First-principles data

| Crystal | Space group | System | Theory | Result | lab value |
|---|---|---|---|---|---|
| T-YNbO4 | - | 2 GPa | DFT-r2SCAN | lattice constant a 5.179 Å; lattice constant c 10.91 Å; density 5.579 g/cm³; mean distance to the nearest neighbour 1.948 Å; shortest distance from Nb to its first shell of neighbours 1.873 Å; longest distance from Nb to its first shell of neighbours 1.873 Å | YNbO4 (fergusonite, tetragonal, I41/a) at ambient pressure: density = 5.7 g/cm³ (natural mineral); YNbO4 (scheelite, I41/a) at ambient pressure: a = 5.16, c = 10.91 Å |
| monoclinic C6 Ge6 Si3 Sn1 | Pm, #6 | -1% isotropic strain within the (001) plane | DFT-HSE06 | lattice constant a 5.784 Å; lattice constant b 6.761 Å; lattice constant c 5.931 Å; density 5.363 g/cm³; mean distance to the nearest neighbour 1.993 Å; shortest distance from Si to its first shell of neighbours 1.886 Å | - |
| orthorhombic Au1 Cu5 | Pmmn, #59 | [001] axis strained uniaxially by +1.5% | DFT-r2SCAN | lattice constant a 3.595 Å; lattice constant b 7.882 Å; lattice constant c 5.343 Å; density 11.29 g/cm³; mean distance to the nearest neighbour 2.548 Å; shortest distance from Au to its first shell of neighbours 2.629 Å | - |
| tetragonal Al1 In2 Se4 | I-4, #82 | +1.5% isotropic strain within the (001) plane | DFT-r2SCAN | lattice constant a 6.228 Å; lattice constant c 10.63 Å; density 4.612 g/cm³; mean distance to the nearest neighbour 2.493 Å; shortest distance from In to its first shell of neighbours 2.607 Å; longest distance from In to its first shell of neighbours 2.841 Å | - |
| Zn3SeTe2 | C222 | -1.5% biaxial strain in the (001) plane | DFT-HSE06 | lattice constant a 4.202 Å; lattice constant b 7.084 Å; lattice constant c 9.618 Å; density 6.151 g/cm³; mean distance to the nearest neighbour 2.595 Å; shortest distance from Zn to its first shell of neighbours 2.537 Å | - |
| SrPb2Te3 | P-3m1 | - | DFT-HSE06 | lattice constant a 4.653 Å; lattice constant c 11.43 Å; density 6.857 g/cm³; mean distance to the nearest neighbour 3.283 Å | - |
| tetragonal Au3 Cu1 La2 Sn4 | P-4m2, #115 | +0.8% isotropic strain within the (110) plane | DFT-r2SCAN | lattice constant a 4.593 Å; lattice constant c 11.40 Å; density 9.719 g/cm³; mean distance to the nearest neighbour 2.855 Å; shortest distance from Sn to its first shell of neighbours 2.660 Å; longest distance from Sn to its first shell of neighbours 2.815 Å | - |
| triclinic O2 Si1 | P1, #1 | [100] axis strained uniaxially by +1% | DFT-HSE06 | lattice constant a 4.974 Å; lattice constant b 7.080 Å; lattice constant c 7.081 Å; density 1.930 g/cm³; mean distance to the nearest neighbour 1.612 Å; shortest distance from Si to its first shell of neighbours 1.600 Å | unstrained O2 Si1 (α-tridymite, triclinic (pseudo-orthorhombic), P1): density = 2.281 g/cm³ |
| monoclinic Mo1 O6 Sr3 | C2/m, #12 | 20 GPa | DFT-HSE06 | lattice constant a 9.596 Å; lattice constant b 5.553 Å; lattice constant c 5.822 Å; density 5.840 g/cm³; mean distance to the nearest neighbour 2.018 Å; shortest distance from O to its first shell of neighbours 1.871 Å | - |
| rhombohedral Al4 Cu1 Ge2 Y1 | R-3m, #166 | - | DFT-r2SCAN | lattice constant a 4.121 Å; lattice constant c 30.58 Å; density 4.492 g/cm³; mean distance to the nearest neighbour 2.540 Å | - |
| cubic Ga1 Ge1 V6 | Pm-3, #200 | 6 GPa | DFT-r2SCAN | lattice constant a 4.704 Å; density 7.149 g/cm³; mean distance to the nearest neighbour 2.411 Å; mean distance from the Ga site to its 12 nearest neighbours 2.633 Å | - |
| HfCrN | P4/nmm | - | DFT-r2SCAN | lattice constant a 3.103 Å; lattice constant c 7.367 Å; density 11.45 g/cm³; mean distance to the nearest neighbour 2.124 Å; shortest distance from Cr to its first shell of neighbours 2.085 Å; longest distance from Cr to its first shell of neighbours 2.085 Å | - |